{"compound": "W segregant at the Ta-terminated Cu(111)/WC-type TaN(0001) coincidence interface", "system": "solute replacing the most open Cu atom, one per 0.66 nm², 4:3 surface-cell coincidence, 30° rotation, strain on TaN -0.6% and -0.6%", "method": "r²SCAN", "remark": "not checked against measurements; an idealized interface, with no sites tried inside the TaN", "solute binding energy relative to a substitutional site in bulk Cu, negative if bound [eV]": -1.12}
{"compound": "Pd at the coincidence interface of Cu(001) with TiN(001)", "system": "one solute atom per 0.83 nm², matched at 13:9 surface cells, rotated by 33.7°, TiN strained by 1.5% and 1.5%", "method": "GGA-PBEsol", "remark": "not checked against measurements; an idealized interface, with no sites tried inside the TiN", "E_seg,min (from a bulk Cu substitutional site, negative if bound) [eV]": -0.40}
{"compound": "Ga segregant at the coincidence interface between Cu(111) and β-Si₃N₄(0001)", "system": "interfacial solute density of one atom per 0.50 nm², 9:1 surface cells in coincidence at 0°, Si₃N₄ side strained by -0.3% and -0.3%", "method": "GGA-PBEsol", "remark": "not checked against measurements; an idealized interface, with no sites tried inside the Si3N4", "E_seg,min (from a bulk Cu substitutional site, negative if bound) [eV]": -0.16}
{"compound": "In at the fcc Cu Σ27(115)[11̄0] symmetric tilt grain boundary", "system": "1 solute atom per 1.00 nm²", "method": "RPBE", "remark": "the same calculation in r2SCAN missed its lab check", "E_seg,min (from a bulk Cu substitutional site, negative if bound) [eV]": -0.54}